| Formula | Case | Method | Remark | Infrared band strength per cell for out-of-plane polarisation [km/mol] |
|---|---|---|---|---|
| clean Ru(0001) | band of the umbrella of CH3 bonded to Pt (the lower in wavenumber of 2 such; 2 modes per cell) at the reacting site after the step Pt(MeCp)Me3 → C9H15Pt* + H* (Pt(MeCp)Me3 dissociates at a C-H bond of the ring's methyl), cell area 1.0 nm² | PBEsol | not checked against measurements; the product may have lower forms | 0.0 |